First-principles data

| Formula | System | Method | Remark | Result |
|---|---|---|---|---|
| bare Ru(0001) | reaction Mo(cht)(CO)3 → C10H7MoO3* + H* (by C-H scission; Mo(cht)(CO)3 = tricarbonyl(cycloheptatriene)molybdenum), 1.01 nm² cell | optB88-vdW//r2SCAN+rVV10 | r2SCAN+rVV10 missed its lab check on barriers | ΔETS (vs. separated reactants) -3.16 eV |
| amorphous SiO2 surface bearing 4.1 OH groups per nm² | reaction O-[C3H9Si]* + MoOF4 → O-MoOF3* + [C3H9Si]F at a full inhibitor layer of (dimethylamino)trimethylsilane (bound by SiMe3(NMe2) + H* → SiC3H9* + C2H7N; 2.8 per nm²), 1.45 nm² cell | ωB97M-V//r2SCAN+rVV10 | not checked against measurements; an unconfirmed saddle; one patch of a glass that a learned potential made; the slab has a lower form | ΔETS (vs. separated reactants) 0.51 eV; transition-state energy relative to the adsorbed state 1.00 eV |
| amorphous HfO2 surface bearing 6.7 OH groups per nm² | reaction [CH3O3S]* + HfCp(NMe2)3 → NMe2* + [CH3O3S]Hf(C5H5)(NMe2)2* (HfCp(NMe2)3 = (cyclopentadienyl)tris(dimethylamido)hafnium) at a full inhibitor layer of methanesulfonic acid (bound by MeSO3H + OH* → CH3SO3* + H2O; 4.2 per nm²), less one molecule per cell,, 1.19 nm² cell | optB88-vdW//r2SCAN+rVV10 | not checked against measurements; from a constrained structure, not a true saddle; one patch of a glass that a learned potential made; the reference layer relaxed to a lower form | ΔETS (vs. separated reactants) 0.68 eV; transition-state energy relative to the adsorbed state 1.81 eV |
| amorphous Al2O3 with 7.2 OH per nm² | reaction HfCl4 → HfCl3* + Cl*, 1.11 nm² cell | ωB97M-V//r2SCAN+rVV10 | r2SCAN+rVV10 missed its lab check on barriers; one patch of a glass that a learned potential made; other bonds change too; the slab has a lower form | ΔETS (vs. separated reactants) -2.65 eV |
| amorphous Si3N4 film surface with NH2 and NH site densities of 4.3 and 4.3 nm⁻², respectively | reaction Ru(tmm)(CO)3 → Ru(tmm)(CO)2* + CO (Ru(tmm)(CO)3 = tricarbonyl(trimethylenemethane)ruthenium) at a full inhibitor layer of benzoic acid (bound by PhCOOH + NH2* → C7H5O2* + NH3; 4.3 per nm²), 1.16 nm² cell | r2SCAN+rVV10 | not checked against measurements; from a constrained structure, not a true saddle; its edge-sharing tetrahedra may be unusually reactive; one patch of a glass that a learned potential made; the slab has a lower form | ΔETS (vs. separated reactants) 4.57 eV; transition-state energy relative to the adsorbed state 5.06 eV; ΔETS, inhibited minus uninhibited surface, each at its best site 3.65 eV |